r2SCAN-D4//ωB97X-D3(BJ) gives gaseous Rh(OH) (name: hydroxorhodium) (remark: not checked against measurements) a vertical IE of 8.24 eV.

B2GP-PLYP-D3(BJ)//ωB97X-D3(BJ) predicts that gaseous SiMe3(NiPr2) (name: (diisopropylamino)trimethylsilane) (remark: not checked against measurements) has a vertical IE of 7.63 eV and an IE_ad of 7.22 eV.

ωB97M-V//ωB97X-D3(BJ) predicts that gaseous Sr(OH)2 (name: dihydroxostrontium) (remark: not checked against measurements) has a vertical IE of 9.43 eV, an IE_ad of 8.41 eV, a vertical electron affinity (VEA) of 0.18 eV, an EA (adiabatic) of 0.29 eV and an anion vertical electron detachment energy (VEDE) of 0.38 eV.

PBE0-D3(BJ)//ωB97X-D3(BJ) gives gaseous CHF2I (name: difluoroiodomethane) a vertical IE of 10.11 eV and an IE_ad of 9.81 eV.

r2SCAN-D4//ωB97X-D3(BJ) gives gaseous Si(allyl)(OMe)3 (name: (allyl)trimethoxysilane) (remark: not checked against measurements) a vertical IE of 8.55 eV and an adiabatic ionization energy (AIE) including structural rearrangement of the cation of 7.97 eV.

PBE0-D3(BJ)//ωB97X-D3(BJ) predicts that gaseous BCl2(OtBu) (name: (tert-butoxy)dichloroborane) (remark: not checked against measurements) has a vertical IE of 10.44 eV and an IE_ad of 9.91 eV.

r2SCAN-D4//ωB97X-D3(BJ) predicts that gaseous SiH3(nBu) (name: butylsilane) (remark: not checked against measurements) has a vertical IE of 10.00 eV and an IE_ad of 9.18 eV.

PBE0-D3(BJ)//ωB97X-D3(BJ) gives gaseous SiH2F2 (name: difluorosilane) a vertical IE of 12.64 eV and an IE_ad of 11.87 eV.